{"compound": "Mg3ZnO4", "space_group": "Cmmm", "system": "(001) biaxial strain, ε = -1%", "method": "DFT-PBEsol", "remark": "without LO-TO splitting", "top optical phonon [cm-1]": 568}
{"compound": "CdZn3Se4", "space_group": "Amm2", "method": "DFT-r2SCAN", "mean electron mass [m_e]": 0.11}